r²SCAN predicts that ordered KBr₀.₂I₀.₈ (I4/mmm, No. 139) has an average volume per atom of 43.0 Å³ per atom. HSE06 predicts that Cd2SiSeS3 (P1) (on the lattice of Hg2SiSeS3) has a theoretical direct gap Eg,dir of 3.007 eV. HSE03 predicts that Au1 K4 P2 Rb1 (R-3m, No. 166) has a theoretical direct gap Eg,dir of 1.767 eV. HSE06 predicts that As1 Ga3 In1 P1 Sb2 (Pmm2, No. 25) (-1% uniaxial strain along [001]) has a theoretical energy band gap of 0.51 eV.